Simulation summary

formula & symmetry & system & functional & remark & result \\
\hline
an adatom of Cl on free-standing monolayer GaS & - & - & r²SCAN+rVV10+SOC & such values missed their lab check & transition level above valence band (+1/0) 1.15 eV; transition level below conduction band (+1/0) 1.66 eV; transition level relative to the vacuum level (+1/0) -5.34 eV; transition level above valence band (0/-1) 1.67 eV; transition level below conduction band (0/-1) 1.14 eV; transition level relative to the vacuum level (0/-1) -4.83 eV \\
hexagonal BN & - & Rh$_\text{B}$ center & HSE06 & less sure for a partly filled d or f shell; the host's gap may be too narrow & transition level above valence band (+1/0) 1.26 eV; transition level below conduction band (+1/0) 4.25 eV; transition level above valence band (0/-1) 3.75 eV; transition level below conduction band (0/-1) 1.76 eV; transition level above valence band (-1/-2) 4.74 eV; transition level below conduction band (-1/-2) 0.78 eV \\
rutile TiO$_{2}$ & - & Ta$_\text{i}$ center & DD-RSH-CAM & a lower state may be missing; spin-orbit coupling matters here, and is left out; less sure for a partly filled d or f shell; the guest may have taken a host atom's site; this method missed its lab check & transition level above valence band (+4/+3) 3.69 eV; transition level below conduction band (+4/+3) 0.38 eV \\
cubic C & No. 227 & Hf$_\text{C}$ center & HSE06 & spin-orbit coupling matters here, and is left out; less sure for a partly filled d or f shell; the host's gap may be too narrow & transition level above valence band (+1/0) 0.50 eV; transition level below conduction band (+1/0) 4.80 eV \\
low quartz (SiO$_{2}$) & - & Re$_\text{Si}$ center, N↑ − N↓ equivalent to 4 μB at q = -1 and 3 μB at q = -2, higher-lying local minimum at q = -2 & DD-r²SCAN & the spin is unsure & transition level above valence band (-1/-2) 9.39 eV; transition level below conduction band (-1/-2) 1.20 eV \\
oxygen interstitial defect in amorphous In-Ga-Zn oxide of metal composition In:Ga:Zn = 1:4:1 & - & at a site where it rests at charge 0 as a peroxide ion, with O bonded to Zn at 1.96 Å, Ga at 2.08 Å, and O bonded to Ga at 1.88 Å, Zn at 2.08 Å & HSE06 & a learned potential made the glass; not checked against measurements, and a related check on crystals missed; one site in one model & transition level above valence band (0/-2) 2.20 eV \\
S-doped puckered SnSe monolayer, S on the Se sublattice, free-standing & - & - & dielectric-dependent range-separated hybrid r²SCAN & the defect holds the carrier little better than the perfect sheet does; such values missed their lab check & transition level above valence band (0/-2) 2.10 eV; transition level below conduction band (0/-2) 0.10 eV; transition level relative to the vacuum level (0/-2) -2.99 eV \\
wurtzite ZnO & - & Ag$_\text{Zn}$ center, net spin moment: 2 μB for charge +1, 1 μB for charge 0 & DD-r²SCAN & - & transition level above valence band (+1/0) 0.64 eV; transition level below conduction band (+1/0) 2.71 eV \\